First-principles data

orthorhombic YRhGa(1 0 1) surface in Pnma, top layer YRh, then Y | r²SCAN | isotropic part of the surface stress tensor (positive for tension): 0.6 N/m
monoclinic Zn3Te2Se in Cc, interstitial H, in the growth environment that most promotes this defect | r2SCAN+rVV10 with HSE06 band edges | formation energy in the +1 charge state with the Fermi level at the valence band maximum: 1.24 eV | formation energy in the -1 charge state with the Fermi level at the valence band maximum: 3.32 eV
monoclinic Fe(SeO3)F(1 0 0) surface in P2_1/c, top layer O, then Se | r2SCAN+U | outward displacement of the outermost O atoms relative to the slab centre: 0.23 Å
UO2Cl in Cmcm | r2SCAN+rVV10 | NN U–O separation: 2.06 Å | NN U–Cl separation: 2.80 Å
AlN (aluminum nitride), complex of C incorporated on the N sublattice and Li incorporated on the Al sublattice | r²SCAN (remark: C_N–Li_Al(+2) has rearranged away from the named sites; C_N–Li_Al can rearrange into a lower defect) | metastable (+2/+1) thermodynamic transition level above the valence band edge: 1.47 eV
monoclinic dicopper tin trisulfide, Fe incorporated on the Sn sublattice, in the growth environment that most promotes this defect | r2SCAN with HSE06 band edges (remark: further charges may be stable) | formation energy in the -1 charge state with the Fermi level at the valence band maximum: 0.75 eV | formation energy in the -2 charge state with the Fermi level at the valence band maximum: 1.95 eV
orthorhombic Rb2Pt3S4 in Fmmm, Sm incorporated on the Pt sublattice, 8e site at (0.25, 0.25, 0), most favorable growth conditions for the defect | r2SCAN+rVV10 with HSE06 band edges | formation energy (EF = Eg/2): 2.27 eV
rhombohedral Sr3InRhO6 in R-3c, interstitial H, in the growth environment that most promotes this defect | r2SCAN with HSE06 band edges | formation energy (EF = Eg/2): 1.47 eV
triclinic SbPS4 (antimony thiophosphate) in P-1, F incorporated on the S sublattice, Wyckoff 2i, x = 0.24, y = 0.63, z = 0.66, growth conditions giving the defect its lowest formation energy | r2SCAN+rVV10 with HSE06 band edges | formation energy (EF = Eg/2): 0.72 eV
LuV2O6 in P-1, (001) surface, ending in O over O and V, from the bulk band edges | r2SCAN+U | E_vac − E_CBM: 5.01 eV
4H-silicon carbide, complex of Be incorporated on the Si sublattice and P incorporated on the Si sublattice | HSE (remark: shallow levels aren't counted) | highest thermodynamically stable charge state: 0 e | q_min (most negative stable charge): -1 e
Pt0.35Mo0.65S2 in R3m, random alloy | HSE (remark: The cell didn't keep the structure that is given, since its atoms moved up to 1.4 Å from their sites, so its values are those of a distorted form) | calculated band gap Eg: 0.58 eV